mBJ predicts that ZnCd2MgS4 (P3m1, No. 156) has an electron effective mass m* of 0.33 m_e.

PBE+U gives Gd2NCl3 (Pbcn, No. 60) a formation enthalpy of -2.48 eV per atom.